Computed values

| crystal | symmetry | functional | remark | net magnetic moment μ [Bohr magnetons per atom] |
|---|---|---|---|---|
| Li$_{2}$SiS$_{3}$ | Cmc2$_{1}$ | r2SCAN+rVV10 | - | 0.0 |
| LiBiO$_{2}$ | Ibam | HSE06 | - | 0.0 |
| ScIrMo3O12 | R-3 | r2SCAN+U | - | 0.0 |
| MnRh$_{2}$Ga$_{3}$ | P-3m1 | r2SCAN | - | 0.0 |
| Zr$_{8}$TiNbZn$_{2}$Sb$_{4}$ | I-42m | r2SCAN | - | 0.0 |
| Li$_{2}$HgGaAlS$_{5}$ | C2 | r2SCAN | - | 0.0 |
| KMnS$_{2}$ | Pnma | r2SCAN | - | 0.0 |
| Ba4ErRu3O12 | #12 | r2SCAN | 4f moments left out; the magnetic order is undecided | 0.0 |
| Li$_{2}$ZnSi$_{2}$Te$_{2}$Se$_{4}$ | P1 | r2SCAN | - | 0.0 |
| CsNb2O5 | Pnma | r2SCAN | - | 0.0 |
| Ca$_{2}$VWO$_{6}$ | P2$_{1}$/c | r2SCAN+U | - | 0.0 |
| ZnSiS$_{3}$ | P-1 | HSE06 | - | 0.0 |
| ZnSiN2 | P41212 | r2SCAN | - | 0.0 |
| Co$_{6}$Zn$_{2}$N | Fm-3m | r2SCAN | the magnetic order is undecided | 0.0 |
| Sr$_{3}$LaH$_{9}$ | P4/mmm | r2SCAN | - | 0.0 |
| Sr$_{3}$GeO$_{5}$ | P4/ncc | r2SCAN+rVV10 | - | 0.0 |
| CaIrGe$_{2}$ | Cmcm | rev-vdW-DF2 | - | 0.0 |
| LiAl$_{2}$AsS$_{2}$ | I-4m2 | r2SCAN+rVV10 | - | 0.0 |
| KSrSc$_{6}$Au$_{8}$Ge$_{8}$ | P3m1 | r2SCAN | the magnetic order is undecided | 0.0 |
| HgZn$_{7}$Te$_{8}$ | F-43m | r2SCAN+rVV10 | - | 0.0 |
| Sr2BiVO6 | Cmc21 | r2SCAN | - | 0.0 |
| Mg$_{14}$SnSe$_{16}$ | I4/mmm | r2SCAN+rVV10 | - | 0.0 |
| Ca4GeI4 | C2/m | r2SCAN+rVV10 | - | 0.0 |
| Y$_{11}$W$_{12}$SbO$_{48}$ | P1 | r2SCAN+U | the magnetic order is undecided | 0.2 |